Simulation summary

Q: What does PBEsol + Boltzmann transport give for L12 PtCu3 (remark: the same calculation in r2SCAN missed its lab check)?
A: The ρph(295 K) is 3.33 uOhm cm, the ρph(373 K) is 4.25 uOhm cm and the ρph(673 K) is 7.63 uOhm cm.

Q: What does r2SCAN ΔSCF on r2SCAN+rVV10 geometries give for a surface Mo atom (bonded to O and 10 Mo, and to I of the adsorbate; 1.1 Å below the adsorbate-free surface's top heavy atom) beside intact adsorbed EtI on Mo(110)-(2×1) with 0.5 ML of O in threefold hollow sites (coverage 0.89 per nm²) (remark: its lab check passed, but had no case like this)?
A: The molybdenum 3d5/2 electron binding energy below the Fermi level after calibration against a single experimental peak is 228.10 eV, the Mo 3d5/2 core-level shift with respect to the substrate line is 0.20 eV, the initial-state contribution to the substrate-referenced molybdenum 3d5/2 binding-energy shift is 0.35 eV and the Mo 3d5/2 XPS shift due to final-state effects, measured from the substrate's own peak is -0.15 eV.

Q: What does PBE0-D3(BJ)//ωB97X-D3(BJ) give for dissociative electron attachment to gas-phase RhO(OH)2 producing RhO(OH)⁻ and OH (remark: not checked against measurements)?
A: The thermochemical threshold at 0 K is 0.77 eV.

Q: What does scalar-relativistic r2SCAN give for a pair of neutral As and Xe atoms in vacuum (lowest electronic state found, the interaction energy over the bare nuclei's repulsion) (remark: not checked against measurements)?
A: The Coulomb screening function at an internuclear distance of 3.5 Å is 1.08e-05 and the Coulomb screening function at an internuclear distance of 3.75 Å is 3.7e-06.

Task: estimate the HSE06 hybrid DFT result for an O atom (bonded to 2 Si at 1.62 to 1.63 Å with an angle of 135°; 6.1 Å into the amorphous SiO2 from the interface) in a stack of a-Al2O3/a-SiO2 stack (remark: one small model of the interface).
Answer: O IAO charge (ground state) -0.92 e

Task: estimate the r2SCAN+rVV10//rev-vdW-DF2 result for *SiH3F → *SiH3 + *F on Mo5Si3(110) (Si-terminated) (remark: not checked against measurements).
Answer: surface reaction energy ΔE, each adsorbate in its own cell -0.07 eV

Q: What does r2SCAN on HSE06 geometries give for a defect pair of a substitutional N impurity at the O site and a substitutional Sn impurity at the Si site in alpha-quartz silicon dioxide (charge 0, spin 1/2, about C1 symmetry, nucleus: O with 2 Si at 1.60 Å, 2.64 Å from the atom with the most spin)?
A: The ¹⁷O nuclear quadrupole coupling e²Qq/h is -4.89 MHz and the site spin magnetisation (Voronoi-cell integration) is 0.008 electrons.

Q: What does rev-vdW-DF2 give for gaseous CuC11H23N2O in the saturated vapor over solid Cu2(C11H23N2O)2 (C11H23N2O has SMILES CC(C)N=C([N-]C(C)C)OC(C)(C)C) (molecular crystal, space group Pbca, 4 formula units per primitive cell) (remark: this method missed its lab check on differences between like compounds; melting and decomposition are ignored; this method overstates metal-organics' vapor pressures, on average over tenfold; this functional's sublimation energies depend on the pseudopotentials)?
A: The gas-phase mole fraction at the 1 Torr saturation temperature is 5.8e-19.

Task: estimate the rev-vdW-DF2 result for Al/Ir-terminated IrAl(110) with F in a subsurface interstitial position (2.0 F atoms/nm², most stable site up to 2.15 Å deep) (remark: a whole plane shifted sideways, so it may depend on the slab's size).
Answer: lowest of three vibrational eigenfrequencies with only the F atom free to move 291 cm^-1, F vibrational frequency (second highest of three modes, frozen lattice) 323 cm^-1 and F local vibrational mode (LVM) frequency, highest of three, host frozen 363 cm^-1

Task: estimate the r2SCAN+rVV10 result for one HF molecule in amorphous SiOCN with 11% H (modelled as Si40O40N18C10H14) (at one cell's bottleneck, in a ring of 12 Si, 1 C, 5 N and 6 O atoms, centred 2.33 Å from the nearest atom of the undisturbed glass, closest contact H to H 1.78 Å, at the transition state) (remark: the glass is a bond-switching model; for the intact gas, which may also react with the glass; one of the path's saddles is unconfirmed, so the barrier may be too low).
Answer: atoms-in-molecules (AIM) net molecular charge -0.04 e, intramolecular bond length 0.937 angstrom, largest atomic displacement u_max (glass atoms only) 0.22 angstrom and ΔE_strain of the amorphous host 0.06 eV

Task: estimate the DD-PBE0 on HSE06 geometries result for a defect pair of a substitutional Ti impurity at the Hf site and a vacant O site in monoclinic hafnium dioxide in P2_1/c (charge -1, spin 1/2, on the O site with 3 Hf at a mean 2.08 Å, about C1 symmetry, nucleus: O with 2 Hf at 2.02 to 2.03 Å and 1 Ti at 2.06 Å, 2.06 Å from the atom with the most spin).
Answer: isotropic hyperfine parameter a for ¹⁷O 4.98 MHz, A_dip(¹⁷O) (A∥ = A_iso + 2A_dip) -1.71 MHz, ¹⁷O nuclear quadrupole coupling e²Qq/h 0.74 MHz and site spin magnetisation (Voronoi-cell integration) 0.007 electrons

Task: estimate the ωB97M-V//ωB97X-D3(BJ) result for the fragmentation of gas-phase C2F5I⁺ to CF3⁺ and neutral CF2I (parent molecule: pentafluoroiodoethane) (remark: not checked against measurements).
Answer: fragmentation energy at 0 K 2.72 eV

Q: What does r2SCAN+rVV10 give for Al,Ge-codoped t-Hf0.5Zr0.5O2 (P42/nmc) with 6.25% Al and 3.12% Ge on the cation sublattice and 1.56% of O sites vacant for charge compensation (stress-free, one quasi-random Zr15Hf14Al2GeO63 cell) (remark: the tetragonal cell is distorted, and is tetragonal only on average)?
A: The effective coordination number around Al is 4.1, the average length of bonds to Al is 1.799 angstrom, the effective coordination number around Hf is 6.5, the average length of bonds to Hf is 2.128 angstrom, the effective coordination number around Zr is 6.6 and the average length of bonds to Zr is 2.144 angstrom.

Q: What does HSE06 hybrid DFT give for a defect pair of a vacant N site and H in an interstitial position in beta-silicon nitride (charge +1, spin 1/2, on the N site with 3 Si at a mean 1.73 Å, about Cs symmetry, nucleus: H with 1 Si at 1.54 Å, part of the defect, 2.18 Å from the atom with the most spin) (remark: this charge is never the stable one)?
A: The ¹H principal hyperfine coupling constant (smallest in magnitude) is 34.2 MHz, the median-magnitude eigenvalue of A(¹H) is 35.4 MHz and the ¹H principal hyperfine coupling constant (largest in magnitude) is 105 MHz.

Task: estimate the r2SCAN meta-GGA result for interstitial H in amorphous In-Ga-Zn oxide (In:Ga:Zn = 2:3:1) (charge -1, as a hydroxyl whose O is bonded to Ga at 1.90 Å, In at 2.22 Å, In at 2.54 Å, with the next O 2.2 Å from H) (remark: a learned potential made the glass; this method's wavenumbers just missed their lab check).
Answer: harmonic O–H stretch wavenumber 3557 cm^-1, O–H bond length 0.977 angstrom and Bader charge on H 0.60 e

Task: estimate the r2SCAN ΔSCF on HSE06 geometries result for an O atom (bonded to 1 Ga at 1.85 Å, 1 Zn at 1.85 Å and 1 In at 2.08 Å; 6.3 Å into the amorphous InGa3Zn2O8 from the interface) in a stack of a-HfO2/a-InGa3Zn2O8 stack (remark: atoms' shifts narrowly missed their lab check; one small model of the interface).
Answer: O 1s CLS vs. mean BE inside a-InGa3Zn2O8 0.06 eV

Q: What does ωB97X-D3(BJ) give for gaseous AsI3 (name: arsenic triiodide)?
A: The As–I distance (center to ligand) is 2.512 angstrom and the bond angle ∠(I–As–I) is 100 degrees.

Q: What does LAK on r2SCAN geometries give for an In atom (bonded to 6 O at 2.07 to 2.62 Å) in amorphous indium gallium oxide with an atomic In:Ga ratio of 2:1 (defect-free, quenched sample 1) (remark: such values missed their lab check, which had only other elements; a learned potential made the glass)?
A: The nuclear quadrupole interaction constant C_Q(¹¹⁵In) is 264 MHz.

Q: What does GGA-PBEsol give for the band of the bend of OH bonded to Ga (mixed with the bend of OH bonded to two Ga; the 4th highest in wavenumber of 4 such; 2 modes per cell) on hydroxylated β-Ga2O3(010) surface with 5.8 terminal and 5.8 bridging OH groups per nm² (1.4 nm² cell) (remark: not checked against measurements; rough, from few k-points)?
A: The IIR per cell (in-plane, x + y) is 78 km/mol.

Q: What does r2SCAN meta-GGA give for S substituting for Al at the coincidence interface of NiAl(110) with Ru(0001) (one solute atom per 0.93 nm², matched at 8:15 surface cells, rotated by 30°, Ru strained by -0.2% and -2.2%) (remark: not checked against measurements; an idealized interface, with no sites tried inside the Ru; the conductor would break within itself first)?
A: The free-surface segregation energy from a substitutional site in bulk NiAl (negative if bound) (solute on the Ru fracture surface) is -2.75 eV.

Task: estimate the PBE0-D3(BJ)//ωB97X-D3(BJ) result for I atom elimination from HfI4 upon gas-phase electron capture to leave the HfI3⁻ anion (remark: not checked against measurements; a ground state's spin is unsure).
Answer: thermochemical threshold at 0 K 2.34 eV

Task: estimate the r2SCAN-D4//ωB97X-D3(BJ) result for dissociative electron ionisation of an isolated PbCl2 molecule giving neutral PbCl, Cl⁺ and 2 outgoing electrons (remark: not checked against measurements).
Answer: thermochemical threshold at 0 K 16.48 eV

Task: estimate the r2SCAN meta-GGA result for an O atom (bonded to 1 In and 2 Ga; 2.95 Å from the defect) at interstitial H (charge +1; as a hydroxyl; nearest metals Zn at 2.6 Å, In at 2.6 Å, In at 2.8 Å, Zn at 2.8 Å and Ga at 3.0 Å) in amorphous In-Ga-Zn-O (In:Ga:Zn = 1:1:2) (remark: such values missed their lab check; a learned potential made the glass).
Answer: C_Q(¹⁷O) 5.01 MHz and electric field gradient asymmetry parameter 0.38

Task: estimate the vdW-DF2 result for RuCpEt(CO)2 adsorbed on bare Ru(0001) (coverage 0.99 per nm², reacted: split into RuC8H10O (on Ru) and CO (on Ru), 1 Ru-C bond opened) (remark: the same calculation in r2SCAN+rVV10 missed its lab check; other products may be lower).
Answer: reactive chemisorption energy, gas-phase reference (negative = exothermic) -1.68 eV

Task: estimate the PBE0-D3(BJ)//ωB97X-D3(BJ) result for gaseous SiI(OMe) (name: iodo(methoxo)silicon) (remark: not checked against measurements).
Answer: vertical IE 8.91 eV, adiabatic ionization energy (AIE) 8.57 eV, vertical electron affinity (VEA) 0.53 eV, adiabatic EA 0.92 eV and vertical electron detachment energy of the anion 1.33 eV

Q: What does transition-state theory on rev-vdW-DF2//r2SCAN+rVV10 give for (cyclopentadienyl)tris(dimethylamido)hafnium adsorbed on a full inhibitor layer of C6H6 (bound by C6H6 → C6H5* + ½ H2; 2.7 per nm²), less one molecule per cell, on W (110), bare (1.48 nm² cell, gas at 10 Pa) (remark: not checked against measurements; with estimated vibrations)?
A: The log10 of the equilibrium fractional coverage by the intact molecule at 250 °C, ignoring reactions is -2.1.

Task: estimate the ωB97M-V//ωB97X-D3(BJ) result for the gas-phase dissociative ionization e⁻ + GaMe(hfac) → GaMe⁺ + hfac + 2 e⁻ (hfac: hexafluoroacetylacetonato) (remark: not checked against measurements).
Answer: thermochemical threshold at 0 K 11.06 eV

Task: estimate the ωB97X-D3(BJ) result for the gas-phase reaction CH3CH2SH + Si(O)(OSiH3)2 → Si(OH)(OSiH3)2(SCH2CH3) (second reactant: a molecular model of a silanone, which is an Si=O; surface modeled: silica).
Answer: Hirshfeld atomic charge of the silicon at the reaction centre in the product 0.50 e

Task: estimate the RPBE//rev-vdW-DF2 result for MoNF5* decomposition to MoNF4* + F* over Mo/N-terminated β-Mo2N(001).
Answer: intrinsic activation energy of the surface step, from the adsorbed reactant 0.54 eV

Task: estimate the r2SCAN with a full core hole result for an O atom (neighbours Ga at 1.86 Å (which has 4 O), Zn at 2.02 Å (4 O), Zn at 2.08 Å (4 O), Zn at 2.17 Å (4 O); 2.56 Å from the defect) at an O vacancy (charge +2; the missing O was bonded to 1 In and 2 Ga; nearest metals Ga at 2.4 Å, Zn at 2.7 Å, Ga at 2.7 Å, In at 2.8 Å and Zn at 2.8 Å) in a-InGaZnO4 (cooling rate 3 K/ps) (1 eV broadening, energy scale calibrated to ZnO's measured peak) (remark: not checked against measurements; a learned potential made the glass).
Answer: O K-edge absorption intensity at the top of peak 1 of 3 (as a cross section) 1.29 Mb, peak absorption cross section at the oxygen K edge (2nd peak out of 3) 0.40 Mb and O K-edge XANES peak cross-section (peak 3 of 3) 0.43 Mb

Task: estimate the optB88-vdW//r2SCAN+rVV10 result for the reaction HfCp2Me2 → Hf(C5H5)2Me* + Me* (with further changes of bonds; HfCp2Me2 = bis(cyclopentadienyl)dimethylhafnium) on bare C54 TiSi2(001) surface (1.57 nm² cell) (remark: not checked against measurements; other bonds change too; the slab has a lower form).
Answer: ΔEr for forming the adsorbed products from the non-interacting reactants -1.27 eV

Q: What does r2SCAN meta-GGA give for a Si vacancy near the interface of SiO2 on Si(001) (model 3) (2.0 Å into the Si from interface 2, at a site bonded to 4 Si, Fermi level at the VBM of Si, against Si) (remark: one site in one model; the defect moves or rebonds away from this site; includes a wider rearrangement of the stack; not converged with the cell's size; not checked against measurements)?
A: The formation energy of the defect with charge q = 0 is 2.28 eV and the formation energy of the defect with charge q = -1 is 3.42 eV.